Ti2InN(0001) (P63/mmc) grown on TiSi2(010) (Fddd), fit 2 was studied in r2SCAN+rVV10, where its work of interfacial separation equals 4.02 J m-2, its shortest film–substrate distance equals 2.50 Å and its Φ(Ti2InN) − Φ(TiSi2) equals 0.591 eV.